* surface reaction Al(N(CH3)2)2(ads) + TiBr4(ads) → Al(N(CH3)2)2Br(ads) + TiBr3(ads) on Al-terminated γ-TiAl(110): harmonic transition-state theory on r²SCAN+rVV10//rev-vdW-DF2 (remark: the same calculation in rev-vdW-DF2 missed its lab check on barriers; the energy of spin polarization is rev-vdW-DF2's; the program warned about an electronic state; close to its periodic image, so may depend on the cell's size; the slab's lower magnetic state isn't used) log10 of the backward rate constant in s⁻¹ (300 °C, per site at unit coverages) 10.2
* N2H4* → 2 NH2* on CH2CHCH2-precovered Mo(110) (2.7 CH2CHCH2/nm²), supercell area of 1.12 nm²: rev-vdW-DF2 (remark: not checked against measurements) reaction energy (each species adsorbed separately) -3.02 eV
* CaSn3 in Pm-3m, r2SCAN structure: PBEsol + Boltzmann transport with a constant mean free path (remark: the same calculation in r2SCAN missed its lab check; the lattice has imaginary phonons at 295 K in one or more functionals) apparent carrier density from the size of the mean Hall coefficient at 295 K 2.17 ×10²² cm⁻³, Hall mobility at 295 K per nm of mean free path 1.38 cm²/(V s)
* the gas-phase reaction TiCl3(NHMe) → TiHCl3 + HN=CH2: CCSD(T)//PBE0-D3(BJ) (remark: not checked against measurements; the saddle lies below the separated products) activation enthalpy at 298 K (one step) 207.4 kJ/mol
* t-Hf0.5Zr0.5O2 (001) slab in vacuum (P42/nmc, 6 cation layers), hkl relative to a 3.6 Å × 3.6 Å × 5.2 Å cell, alternating Hf and Zr cation planes, unpassivated: r²SCAN+rVV10 (remark: not checked against measurements) spacing between cation layers 1 and 2 (counted from the surface, mean of both faces) 2.639 Å, spacing between cation layers 2 and 3 (counted from the surface, mean of both faces) 2.614 Å, spacing between cation layers 3 and 4 (counted from the surface, mean of both faces) 2.605 Å
* silicon (100) surface in the 2×1 reconstruction with one hydrogen atom at each end of every dimer, etch step (*Si)2(*SiH)SiF + HF(g) → (*Si)(*SiH)SiF2 + *SiH (HF breaking the Si-Si back bond; doped with As; As in place of a subsurface Si, two bonds from the site), cell area 1.18 nm²: transition-state theory on RPBE//r²SCAN+rVV10 (remark: r2SCAN+rVV10 missed its lab check on barriers; a lower path may exist; a state is metallic, and so sensitive to the k-mesh; for very heavy doping, and the dopant's effect is uncertain by about 0.1 eV) log10 of the rate of crossing the barrier in s⁻¹ (from the gas at 1 Torr, per free site, 25 °C) -22.2, log10 of the rate of crossing the barrier in s⁻¹ (from the gas at 1 Torr, per free site, 250 °C) -11.3, log10 of the rate of crossing the barrier in s⁻¹ (from the gas at 1 Torr, per free site, 600 °C) -5.4
* reaction SiH4(a) → SiH3(a) + H(a) on δ-Ni2Si(100), Ni termination, b < a < c axis convention: harmonic transition-state theory on r²SCAN+rVV10//rev-vdW-DF2 (remark: the same calculation in rev-vdW-DF2 missed its lab check on barriers) log10 of the forward rate constant in s⁻¹ (200 °C) 11.6, log10 of the forward rate constant in s⁻¹ (300 °C) 11.9, log10 of the forward rate constant in s⁻¹ (400 °C) 12.0, log10 of the backward rate constant in s⁻¹ (300 °C, per site at unit coverages) 7.5, log10 of the reaction probability per collision from the gas (300 °C) 0.0
* HfO⁻ formation through loss of neutral OH in DEA to gaseous HfO(OH): CCSD(T)//ωB97X-D3(BJ) (remark: not checked against measurements) thermochemical threshold energy at 0 K 4.01 eV
* one Ru atom on free-standing pristine monolayer 1T-HfS2: HSE06+rVV10 on r²SCAN+rVV10 geometries (remark: the same calculation in r2SCAN+rVV10 missed its lab check) binding energy (at its deepest site, against the free atom, positive if bound) 4.27 eV, energy relative to the free atom (at the transition state for passing through) -1.46 eV
* F_Se point defect in suspended monolayer 1T-PtSe2: HSE06 most stable charge with Fermi level in mid gap 0.00 e, highest stable charge 1 e, lowest stable charge -1 e
* amorphous In-Ga-Zn-O (In:Ga:Zn = 1:1:2), O atom (neighbours Ga at 1.80 Å (which has 4 O), Ga at 2.06 Å (6 O), In at 2.11 Å (5 O); 3.51 Å from the defect) at an O vacancy (charge 0; the missing O was bonded to 1 In, 1 Ga and 2 Zn; nearest metals Zn at 1.6 Å, Zn at 1.7 Å, In at 2.1 Å, Ga at 2.9 Å and Ga at 3.7 Å), spectrum broadened by 1 eV, photon energies calibrated using the experimental ZnO peak: LAK with a full core hole on r²SCAN geometries (remark: not checked against measurements; a learned potential made the glass; includes a lasting rearrangement of the glass) peak cross-section of the O K-edge absorption (1st of 4 peaks) 0.77 Mb, peak cross-section of the O K-edge absorption (2nd of 4 peaks) 1.01 Mb, peak cross-section of the O K-edge absorption (3rd of 4 peaks) 0.62 Mb, peak cross-section of the O K-edge absorption (4th of 4 peaks) 0.50 Mb
* α-Al2O3 in R-3c, Al-site P, total spin moment of 0 μB in the -2 charge state and 1 μB in the -3 charge state: HISS (remark: one charge is never the lowest (negative U); such values missed their lab check) vertical photoionization energy (electron release from charge -3) 3.82 eV, vertical emission energy if radiative (hole capture at charge -3) 5.62 eV
* wurtzite-type GaN containing Ti at 12.5% of cation sites and charge-balancing cation vacancies at 4.17% of cation sites, no applied stress, one SQS realization with cell contents Ga40Ti6N48: r²SCAN+rVV10 mean Born effective charge of Ga (perpendicular to c) 2.71 e, mean Born effective charge of Ga (along c) 2.83 e, mean Born effective charge of Ti (perpendicular to c) 3.32 e, mean Born effective charge of Ti (along c) 3.56 e, mean Born effective charge of N (perpendicular to c) -2.67 e, mean Born effective charge of N (along c) -2.80 e
* low-density a-InGaZnO4 (ρ = 4.75 g/cm³), O atom (bonded to 1 In, 1 Ga and 1 Zn; 3.40 Å from the defect) at an O vacancy (charge +2; the missing O was bonded to 1 In and 2 Ga; nearest metals In at 2.5 Å, Ga at 2.6 Å, Ga at 2.8 Å, Zn at 3.3 Å and Zn at 3.3 Å): r2SCAN (remark: such values missed their lab check; a learned potential made the glass) quadrupole coupling C_Q of ¹⁷O 6.20 MHz, field-gradient asymmetry η 0.42
* diamond-cubic Ge in Fd-3m, Sb-vacancy complex, total spin moment of 1 μB in the -2 charge state and 0 μB in the -3 charge state: HSE06 (remark: less sure for a partly filled level; depends on the cell's size; such values missed their lab check) emission width at 0 K (electron capture at charge -2) 0.06 eV, emission width at 0 K (hole capture at charge -3) 0.05 eV
* nitrogen incorporated in place of oxygen in an amorphous oxide of In, Ga and Zn in the atomic ratio 2:1:3, where the host O had one 1.89 Å bond to Zn and two bonds to In of 2.05 and 2.12 Å: HISS (remark: a learned potential made the glass; not checked against measurements, and a related check on crystals missed; a single hole may be bound too weakly; one site in one model) effective correlation energy U 0.88 eV
* amorphous SiO2 surface bearing 4.1 OH groups per nm², reaction [C2H3O2]* + Hf(OiPr)4 → OiPr* + [C2H3O2]Hf(OiPr)3 (Hf(OiPr)4 = tetraisopropoxohafnium) at a full inhibitor layer of acetic acid (bound by AcOH + OH* → C2H3O2* + H2O; 3.4 per nm²), surface cell area 1.45 nm²: r²SCAN+rVV10 (remark: not checked against measurements; one patch of a glass that a learned potential made; the slab has a lower form) reaction energy (from the separated reactants to the adsorbed products) -1.56 eV, reaction energy (from the separated reactants to the separated products) -0.27 eV
* the aqueous cleavage of the Si-O bond of Si(OH)3-OGa(OH)2(H2O) (a cluster model of a silicate of Ga) by H3PO4, 3 further explicit waters, etchant at 1 mol/L, associative path: ωB97M-V/SMD//B3LYP-D4 (remark: this method missed its lab check; in ωB97M-V/SMD it lies below a neighboring minimum, so is no barrier from that side; includes the metal's uptake of water; the metal may hold too few waters; forms with a further bridge, which can be much lower, were left out) Gibbs energy of the second transition state relative to the separated reactants (Si-O breaks, 25 °C) 30.4 kJ/mol
* gaseous SnH3(iPr), name: trihydrido(isopropyl)tin: binary-encounter-Bethe (BEB) theory on Hartree-Fock orbitals with an ωB97M-V threshold (remark: not checked against measurements) electron-impact ionization rate coefficient (Maxwellian electrons, kT = 2 eV) 3.3e-16 m³/s, electron-impact ionization rate coefficient (Maxwellian electrons, kT = 3 eV) 2.7e-15 m³/s, electron-impact ionization rate coefficient (Maxwellian electrons, kT = 5 eV) 1.8e-14 m³/s, electron-impact ionization rate coefficient (Maxwellian electrons, kT = 10 eV) 9.6e-14 m³/s
* the aqueous cleavage of the Ge-O bond of GeH2(GeH3)-OH (a cluster model of germanium) by F⁻, 3 further explicit waters, etchant at 1 mol/L, associative path: r²SCAN-D4/SMD//B3LYP-D4 (remark: this method missed its lab check; rough, as its top isn't a saddle) Gibbs energy barrier at 25 °C (largest rise from the reactants or any minimum reached first) 75.1 kJ/mol, log10 of the Eyring rate per bond in s⁻¹ (25 °C, 1 mol/L of etchant) -0.4
* Hf-doped In2O3 (Ia-3, 9.5×10²⁰ cm⁻³, 3.12% of In sites substituted), ordered neutral dopants, site CN = 6 (O neighbors), undoped-host lattice (r2SCAN), site sym. 2, w/o SOC: HSE06 on r²SCAN geometries (remark: this method missed its lab check; another form is close in energy, and other methods may prefer it) calculated change in the band gap on doping (between the host-like band edges) -0.007 eV
* amorphous In-Zn-O with In:Zn = 1:1, O vacancy (charge +1; the missing O was bonded to 1 In and 2 Zn; nearest metals Zn at 1.7 Å, Zn at 1.9 Å, In at 2.1 Å, Zn at 3.4 Å and Zn at 3.5 Å): HSE06 on r²SCAN geometries (remark: not checked against measurements; a learned potential made the glass; this form is never the stable one in HSE06) standard deviation of the whole ESR pattern from In, Ga and H hyperfine splittings 43.1 mT, standard deviation of the whole ESR pattern from In, Ga and H hyperfine splittings (without the nucleus that adds most) 5.6 mT, participation ratio of the spin (as a share of a cell of about 160 atoms) 0.071
* O vacancy with added H near the amorphous SiO2/amorphous InGaZnO4 interface (model 2), within non-crystalline InGaZnO4, 3.2 Å from interface no. 1: r2SCAN (remark: one site in one model; a nearby site is lower; a lower state of another sort isn't counted; a lower structure may be missing; the passivant doesn't stay bonded at the defect; includes a wider rearrangement of the stack; an unsure charge correction; not checked against measurements) binding energy (positive if bound) relative to a free H atom (Fermi level at the VBM of amorphous InGaZnO4) 6.09 eV, binding energy (positive if bound) relative to a free H atom (Fermi level at mid-gap of amorphous InGaZnO4) 5.33 eV
* bond scission in a free Al(SH) molecule yielding Al and SH: PBE0-D3(BJ)//ωB97X-D3(BJ) (remark: not checked against measurements) bond dissociation energy at 0 K 3.83 eV